At the PBEsol level, trigonal Hf₂ZrO₆ in P3̄m1, #164 shows a CBM effective mass of 0.93 m_0.
According to PBE, tetragonal CsBrF in I4/mmm, #139 (+0.75% biaxial strain in the (001) plane) has a CBM effective mass of 1.52 m_0.
According to PBE, cubic Sn₃Si₅ in P4̄3m, #215 has a CBM effective mass of 0.17 m_0.
According to PBEsol+D3(BJ), InAlSb2 in P3m1 (+1% uniaxial strain along [11-20]) (remark: doubtful: the gap is so narrow that the bands may be inverted) has a CBM effective mass of 0.03 m_0.
At the PBE level, Al2TaNbN4O2 in P1 (-2.4% uniaxial strain along [100], other dimensions held) (remark: doubtful) shows a CBM effective mass of 3.84 m_0.
At the LDA level, rhombohedral Al₃Ga₃WO₁₂ in R3, #146 (remark: doubtful) shows a CBM effective mass of 5.16 m_0.
According to GFN1-xTB (tight binding), HfTi3O8 in C2/m (remark: doubtful) has a CBM effective mass of 1.30 m_0.
According to r2SCAN+D3(BJ), rhombohedral ZnSiCl₆ in R3̄, #148 has a CBM effective mass of 0.56 m_0.
At the PW91 level, Al3PAs2 in Imm2 (remark: doubtful) shows a CBM effective mass of 0.31 m_0.
At the r²SCAN level, tetragonal YScGa₂N₄ in I4̄, #82 shows a CBM effective mass of 0.57 m_0.
At the PBE level, rhombohedral Ba₄PdO₆ in R3̄c, #167 (+2.4% biaxial strain in the (10-10) plane) (remark: doubtful) shows a CBM effective mass of 2.26 m_0.
At the PBEsol level, cubic Pb₂NiWO₆ in Fm3̄m, #225 (+2% uniaxial strain along [001]) (remark: doubtful) shows a CBM effective mass of 0.71 m_0.
At the mBJ level, GeSiO4 in P21 (+1.6% uniaxial strain along [001], other dimensions held) shows a CBM effective mass of 0.74 m_0.
At the PBEsol level, orthorhombic GeTeO₄ in Cmmm, #65 shows a CBM effective mass of 0.86 m_0.
According to LDA, monoclinic RbSO₂F in P2₁/m, #11 (-1% biaxial strain in the (001) plane) (remark: doubtful: the result may have an error that comes from the set-up or the analysis) has a CBM effective mass of 1.59 m_0.
At the r²SCAN level, zinc-blende CdTe (+2.4% uniaxial strain along [110], other dimensions held) shows a CBM effective mass of 0.09 m_0. Experiment gives unstrained CdTe (F-43m) an electron mass of 0.092 m_e (bare mass, polaron effect removed, cyclotron resonance).
According to PBEsol, a 2D slab of Mo₄Se₇S (-1% biaxial strain in its plane) has a CBM effective mass of 0.94 m_0.
At the PBE level, GaBAsSb in R3m (remark: doubtful) shows a CBM effective mass of 0.32 m_0.
According to r²SCAN, trigonal TiSnS₂Se₂ in P3m1, #156 (on the lattice of HfSnS2Se2) (remark: doubtful) has a CBM effective mass of 0.38 m_0.
According to PBE, monoclinic ZnSiS₃ in Cc, #9 (+3% uniaxial strain along [001]) has a CBM effective mass of 0.67 m_0.
At the LDA+U level, tetragonal BaCu₂O₂ in I4₁/amd, #141 (-3% biaxial strain in the (100) plane) shows a CBM effective mass of 0.33 m_0.
At the PBE level, Sr3CdPtO6 in R-3c shows a CBM effective mass of 0.40 m_0.
According to PBEsol, rhombohedral KNbO3 in R3m has a CBM effective mass of 0.65 m_0.
At the PBEsol level, Ga2AlAs3 in Imm2 (-1% biaxial strain in the (001) plane) shows a CBM effective mass of 0.06 m_0.